DFT results

Within hybrid DFT (HSE06), the tantalum niobium molybdenum carbide TaNbMo$_2$C$_4$ in Cm (remark: doubtful: it includes the strain energy of another functional's geometry) is found to have an enthalpy of mixing ΔH$_{mix}$ from the Fmm2 end members Ta$_3$NbC$_4$ and NbMo$_3$C$_4$ of 2.579 meV per atom.

Within HISS, the tantalum niobium molybdenum carbide TaNb$_2$Mo$_5$C$_8$ in Pm (remark: doubtful: it includes the strain energy of another functional's geometry) is found to have an enthalpy of mixing ΔH$_{mix}$ from the Fmm2 end members Ta$_3$NbC$_4$ and NbMo$_3$C$_4$ of 3.559 meV per atom.